r2SCANh gives TlCdRhBr6 (thallium cadmium rhodium bromide) (No. 149) (on the lattice of TlCdRhCl6) a calculated direct band gap of 2.496 eV.

HSE gives AgHg2GaTe4 (silver mercury gallium telluride) (No. 121) a calculated direct band gap of 0.550 eV and a hole effective mass (harmonic mean over directions) of 0.151 mₑ.

r2SCANh predicts that Cu2Ga2STe3 (No. 5) (+3.6% shear strain between [100] and [010]) has a calculated direct band gap of 1.378 eV, a strain energy of 4.322 meV atom⁻¹ and a shear stress of 1.548 GPa.

r²SCAN predicts that Sn2Si3 (tin silicide) (No. 160) (remark: doubtful: the gap is so narrow that the bands may be crossed or inverted) has a calculated direct band gap of 0.027 eV.

HSE predicts that Sr2IBr3 (No. 115) (on the lattice of Ba2IBr3) has a calculated direct band gap of 4.581 eV.

LDA gives Y2Se2Te (Immm) a calculated direct band gap of 1.611 eV.

r²SCAN predicts that Si2SnGe (No. 9) (-2% uniaxial strain along [001]) has a calculated direct band gap of 0.581 eV.

HSE predicts that Be2Hg2STe3 (No. 25) has a calculated direct band gap of 0.965 eV.

HSE predicts that AgAuAl2Se4 (silver gold aluminum selenide) (No. 82) has a calculated direct band gap of 1.683 eV and a hole effective mass (harmonic mean over directions) of 0.445 mₑ.

rVV10 gives chalcopyrite CuBSe2 (+3% uniaxial strain along [110], other dimensions held) a calculated direct band gap of 1.405 eV.

N12 predicts that antimony(III) oxide fluoride (No. 166) has a calculated direct band gap of 3.492 eV.

r2SCAN50 gives Sr4SbTe2Cl (No. 139) a calculated direct band gap of 3.789 eV.